Simulation summary

[LDA (VWN)] MnAg in R-3m, on the lattice of MnCu: net magnetization = 0.00 μB/atom
[DFT (PBE)] Cr4O5 in Cmcm, #63: net magnetization = 1.48 μB/atom
[DFT (PBEsol)] Pd2Co3 in R-3m: net magnetization = 1.18 μB/atom
[r2SCAN meta-GGA] Fe3Cu3Sb2 in P-4m2, #115: net magnetization = 1.07 μB/atom
[DFT (PBEsol)] CdFe2O4 in I41/amd, -1% biaxial strain in the (001) plane: net magnetization = 0.00 μB/atom
[HSE06 hybrid DFT] MnSnSe3 in R3, #146, +2% uniaxial strain along [0001], other dimensions held: net magnetization = 0.76 μB/atom
[r2SCAN meta-GGA] LaMnAu2 in P4/mmm, #123: net magnetization = 1.07 μB/atom
[DFT-LDA] HfCrN2 in P-3m1, on the lattice of HfMoN2: net magnetization = 0.35 μB/atom
[DFT-LDA] Ir2Co3Ni in C2/m, #12, +2.4% uniaxial strain along [001]: net magnetization = 0.82 μB/atom
[r2SCAN meta-GGA] SrNi2B2O7 in C2, #5: net magnetization = 0.00 μB/atom
[DFT-LDA] CuAlCr4S8 in F-43m, #216, +1.5% biaxial strain in the (001) plane: net magnetization = 0.85 μB/atom
[rSCAN] CeRu2Si2 in I4/mmm, #139: net magnetization = 0.10 μB/atom